With r²SCAN+rVV10, we obtain for the hydroxyl-covered (111) facet of bixbyite-structured Y2O3 carrying 3.1 bridged OH groups per square nanometer, after taking up 3.1 HF per square nanometer (surface area of 1.94 nm² per cell) (remark: a rebuilt layer, which a real surface needn't reach; from a provisional projection) an average F-Y ICOHP for added F bonded to 4 Y (at least one of them more than 0.6 Å above the F) of -2.30 eV and a bond order (ICOBI) averaged over the bonds from added F to its Y neighbours (4 bonded, one or more over 0.6 Å higher than the F) of 0.22.